Simulation summary

At the PBE+D3 level, the (11-20) facet of Al$_{4}$P$_{3}$As (space group R3m, no. 160) (d$_{slab}$ = 7.9 Å) shows a calculated band gap of 1.37 eV.